DFT results

Within r2SCAN, half-Heusler LuPtSb is found to have an electronic permittivity by r2SCAN of 19.25. Within HSE06, Ga4SnTeSe3 (space group #62) is found to have a computed band gap of 1.83 eV. Within r2SCAN, gamma′-Fe3PtN is found to have an energy of formation of -0.22 eV/atom. Ta2NiH2 (space group #108) was studied in r2SCAN, where its volume equals 10.1 Å³/atom. MgGeO3 (space group #61) was studied in r2SCAN, of the electrons alone, at long wavelengths, where its refractive index equals 1.759 and its birefringence equals 0.017. Experimentally, MgGeO3 (phase not stated) has a refractive index of 1.755 (at 589 nm, middle principal value). SrNF (space group #12) was studied in r2SCAN, where its density equals 4.25 g/cm³, its energy above competing phases equals 49 meV/atom, its cohesive energy equals 4.87 eV/atom and its states at Fermi level equals 0.25 per eV per atom. ZnBeGe2N4 (space group #7) (element: Ge) was studied in a learned potential, harmonic, on a structure that the potential relaxed and DFT didn't, where its lowest optical phonon at Γ (negative if imaginary) by a learned potential equals 146 cm⁻¹, its highest phonon at Γ without the LO shift by a learned potential equals 834 cm⁻¹, its lowest phonon among the waves that double the cell (negative if imaginary) by a learned potential equals 113 cm⁻¹, its most imaginary phonon (negative, or 0 if there is none) by a learned potential equals 0 cm⁻¹, its top of the phonon spectrum by a learned potential equals 932 cm⁻¹ and its mean phonon frequency by a learned potential equals 486 cm⁻¹. Within r2SCAN+rVV10, Na3(BF4)F2 (space group #82) is found to have an energy of formation of -3.05 eV/atom. Within HSE06, BaTa2S4 (space group P212121) is found to have a computed band gap of 0.97 eV. Within a learned potential, on a structure that the potential relaxed and DFT didn't, BaMg10P4 (space group #123) is found to have a volume by a learned potential, on a structure that it relaxed and DFT didn't of 21.86 Å³ per atom, a formation energy by a learned potential, on a structure that it relaxed and DFT didn't of -0.526 eV per atom and an energy above rivals by a learned potential, on a structure that it relaxed and DFT didn't of 121 meV per atom. Within DD-r2SCANH with spin-orbit coupling, AcAsO4 (space group #88) is found to have an excess of the least direct gap over the band gap by DD-r2SCANH of 0.00 eV. Within r2SCAN, LaCuH6 (space group #166) is found to have a net moment of 0.00 μB/atom. NaLi3Ge2 (space group P63/mmc) was studied in r2SCAN, where its energy of formation equals -0.29 eV/atom. W2B (space group #63) was studied in r2SCAN, where its energy of formation equals -0.24 eV/atom. In the lab, W2B (tetragonal C16 CuAl2-type, I4/mcm) shows a formation enthalpy of -65.3 kJ/mol, or -0.226 eV/atom (298 K). Within r2SCAN, Li3Ir (space group #225) is found to have an energy of formation of 0.07 eV/atom. ScNiIr6 (space group #225) was studied in PBEsol, where its volume equals 14.0 Å³/atom.